DFT results

- Ba2HfTaO6 (P4/mmm), -3.6% uniaxial strain along [001]: DFT-PBE average transverse strain 0.767 %
- LiLa2RuO6 (P2_1/c), under biaxial strain of -0.75% in the (010) plane: PBE+rVV10L magnetization M 0.3 μ_B/atom
- LaCoO3 (Imma), -3% biaxial strain in the (010) plane: DFT-r2SCAN near-Fermi-level density of states (DOS, window half-width ≈ 0.2 eV) 0.212 states/eV per atom, spin polarization P close to the Fermi level -14.71 %, largest atomic spin magnetic moment 1.412 Bohr magnetons
- ordered W0.5Mo0.5S2, 2D form: DFT-HSE06 calculated minimum direct band gap 2.209 eV